Formula	Space group	Functional	Calculated band-gap energy [eV]
Sr2SH2	I4/mmm	SCAN	3.04
Zr3IrCuNiAl3	P-6	PBEsol+DMFT	0.00